Computed values

Q: What does LAK on r2SCAN geometries give for fluorine-doped cubic SrTiO$_{3}$ (space group Pm-3m), 4.17% O-site substitution, 2.1×10²¹ cm⁻³ (regularly spaced neutral dopants, constrained to the pristine r2SCAN cell, no SO coupling) (remark: not checked against measurements; forms that distort the whole host were lower)?
A: The shift on doping of the fourth-lowest level into which the valence band edge splits is 0.006 eV and the spectral weight of the fourth-lowest level into which the valence band edge splits is 33 %.